the tetragonal (P42/nmc) phase of HfO2 doped with Nd on 6.25% of cation sites, with 1.56% of the O sites vacant for charge compensation (clamped to the polar phase's (001) plane at 0% biaxial strain, in its own lowest orientation, one quasi-random Hf30Nd2O63 cell) was studied in r2SCAN+rVV10 (remark: the tetragonal cell is distorted, and is tetragonal only on average), where its effective coordination number of Nd equals 7.7, its average bond length lav of Nd equals 2.411 Å, its effective coordination number of Hf equals 6.6, its average bond length lav of Hf equals 2.135 Å, its effective coordination number of O equals 3.4 and its average bond length lav of O equals 2.146 Å.
Within r2SCAN+rVV10//rev-vdW-DF2, the reaction Ru(cymene)(chd)(g) + 43/3 O3(g) → Ru(s) + 16 CO2(g) + 11 H2O(g) (chd: 1,3-cyclohexadiene, cymene: p-cymene) (remark: this method missed its lab check, putting depositions too far uphill) is found to have an electronic energy change of the reaction, ΔE of -113.36 eV, a thermodynamic driving force as ΔG of reaction at 200 °C, each gas at 1 bar of -120.73 eV, a thermodynamic driving force as ΔG of reaction at 300 °C, each gas at 1 bar of -122.39 eV and a thermodynamic driving force as ΔG of reaction at 400 °C, each gas at 1 bar of -124.01 eV.
Within ωB97M-V//ωB97X-D3(BJ), the vapor-phase conversion of MoOF4 and TiCl4 into MoOClF3 and TiCl3F by exchange of ligands is found to have an Eckart tunneling coefficient of the highest-lying transition state at 100 °C of 1, an Eckart tunneling coefficient of the highest-lying transition state at 200 °C of 1, an Eckart tunneling coefficient of the highest-lying transition state at 300 °C of 1 and an Eckart tunneling coefficient of the highest-lying transition state at 400 °C of 1.
interstitial H in amorphous In-Ga-O with an In/Ga atomic ratio of 1/2 (180-atom sample no. 2) was studied in r2SCAN + transition-state theory (remark: a learned potential made the glass; the activation energy is too high, to judge by measurements), where its log₁₀(D / cm² s⁻¹) in charge state +1 at 100 °C equals -17.7, its log₁₀(D / cm² s⁻¹) in charge state +1 at 200 °C equals -14.3, its log₁₀(D / cm² s⁻¹) in charge state +1 at 300 °C equals -12.1 and its log₁₀(D / cm² s⁻¹) in charge state +1 at 400 °C equals -10.5.
Within r²SCAN, trigermanium tetranitride in P6_3/m (β-Si3N4-type structure, in tension along [10-10], other stresses relaxed) is found to have a lowest phonon frequency at 20% tensile strain (small-supercell wavevectors, translational modes excluded, negative if imaginary) of 2.52 THz.
O vacancy in amorphous Sn–Zn–O with a cation ratio Sn:Zn of 1:2 (mean over 6 sites with 1 Sn + 3 Zn around the O site) was studied in HSE06 (remark: a learned potential made the glass; not checked against measurements; the RPA puts such levels lower in energy; some of its traps are shallow in r2SCAN, and may ionise in a larger cell), where its trap depth Ec − Et (2+/0) equals -0.04 eV, its trap depth below EC of the (+2/0) level, after any downhill migration hop in each charge state equals -0.18 eV and its E_CBM − E(+2/0) with both charge states at the same site equals 0.10 eV.
Within rev-vdW-DF2, gaseous Ti2(iPr-amd)2Cl6 (from the crystal with space group P21/c, 2 formula units per primitive cell) is found to have a total dipole moment μ_tot of 0.00 D, a harmonic wavenumber of the lowest-frequency vibrational mode of 19 cm^-1, an average length of the Ti–Cl bonds of 2.374 Å and an average length of the Ti–N bonds of 2.064 Å.
Within r2SCAN+rVV10, an adatom of H on free-standing monolayer WSe2 (2H) under 2% biaxial compression (remark: the same atoms are lower as another defect; not checked against measurements) is found to have a defect formation energy in the neutral charge state, with the chemical potential set by H2 gas of 1.98 eV.
the reactant complex of the gas-phase ligand exchange ZrHF3 + BH3 → ZrH2F2 + BH2F (singlet) was studied in PW6B95-D3(BJ)//ωB97X-D3(BJ) (remark: not checked against measurements), where its enthalpy minus the summed enthalpies of the isolated reactants, all at 298 K equals -210.9 kJ mol⁻¹.
The point defect Pd_{Al} in wurtzite aluminium nitride in P6_3mc (net spin 2 μB at charge +1 and 3 μB at charge 0) was studied in r²SCAN (remark: such energies were too low in their lab check), where its classical (Franck-Condon) emission energy for radiative electron capture at charge +1 equals 3.50 eV, its vertical optical transition energy for electron ionization at q = 0 equals 4.68 eV, its vertical transition energy for radiative hole capture, initial charge state 0 equals 0.23 eV and its Franck-Condon photoionization energy for hole release from charge +1 equals 1.41 eV.
Within PBEsol on rescaled r2SCAN geometries, one additional C atom incorporated in an amorphous MoN matrix (in one cell, at the most stable site, with nearby atoms Mo 2.02, Mo 2.07, Mo 2.07, Mo 2.12, Mo 2.16 Å away, without zero-point energy) (remark: not checked against measurements; a most stable site has a host atom moved to another place, and a lower one may have been missed; a learned potential made the glass) is found to have a solution energy at the most stable site per atom, relative to diamond of 0.05 eV.
Within HSE06 on r2SCAN geometries, a Ga atom (bonded to 4 O at 1.82 to 1.90 Å) in amorphous 3:2:1 indium-gallium-zinc oxide (defect-free, quenched sample 8) (remark: such values missed their lab check; a learned potential made the glass) is found to have a quadrupole interaction constant C_Q of the ⁷¹Ga nucleus of 22.1 MHz.
Within harmonic transition-state theory on optB88-vdW//rev-vdW-DF2, the reaction Ti(C6H6)2* → Ti(cyclo[CCHCHCHCHCH])(C6H6)* + H* on Si-terminated C54-TiSi2(111) precovered with 13.2 H per nm² (1.82 nm² cell) (remark: the same calculation in rev-vdW-DF2 missed its lab check on clean surfaces' barriers; the layer has a lower arrangement that the search missed; the surface itself rearranges; counts from the reactant's rearranged layer; the search may have missed a lower arrangement of the layer; may include a further rebuilding of the surface; any barrier to entering the layer is left out; may be too fast, as any rise to the separated fragments isn't counted) is found to have a log10 of the reactive sticking probability at 300 °C, assuming no blocking by the layer of -4.5.
Within RPBE, the (Vac_{Zr}–N_{i}) defect complex in zirconium disilicide in Cmcm (remark: not checked against measurements) is found to have a relative formation energy of N (most stable site = 0) under extreme Zr-rich conditions, at which a native defect forms at no energy cost of 2.44 eV, a relative formation energy of N (most stable site = 0) under extreme Si-rich conditions, at which a native defect forms at no energy cost of 0.00 eV and a ΔEf relative to the most stable N site (midpoint chemical potentials) of 0.22 eV.
Within PBEsol ΔSCF on r2SCAN+rVV10 geometries, a surface Cu atom (bonded to 9 Cu, and to Sn of the adsorbate; level with the adsorbate-free surface's top heavy atom; one of 2 alike) beside intact adsorbed Sn(NMe2)4 on pristine copper (111) substrate (coverage 0.67 per nm²) (remark: its lab check passed, but had no case like this; partly dissociated, with a bond stretched by over 18%; at best metastable, as a reacted form is lower) is found to have a Cu 2p3/2 core-level binding energy relative to EF (calibrated against one experimental peak) of 932.77 eV and a Cu 2p3/2 binding energy shift relative to the substrate peak of -0.04 eV.
H2O2-induced Ge–Ge bond oxidation in a Ge(GeH3)(OH)F-GeH3 cluster modeling elemental Ge under aqueous conditions (3 further explicit waters, etchant at 1 mol/L, multistep oxidation) was studied in ωB97M-V/C-PCM//B3LYP-D4 (remark: this method missed its lab check), where its ΔGRC relative to isolated reactants (T = 25 °C) equals 26.4 kJ mol⁻¹, its free energy of TS1 with respect to the isolated reactants at 25 °C (Ge–O formation with 2 H transfers) equals 62.9 kJ mol⁻¹, its free energy ΔG of the reaction intermediate referenced to infinitely separated reactants (adduct, 25 °C) equals 59.8 kJ mol⁻¹, its G(TS2) − G(separated reactants) at 25 °C (TS2: Ge–O formation, Ge–Ge and O–O cleavage) equals 112.2 kJ mol⁻¹ and its Gibbs energy ΔG of the post-reactive complex relative to the reactants at infinite separation (25 °C) equals -352.1 kJ mol⁻¹.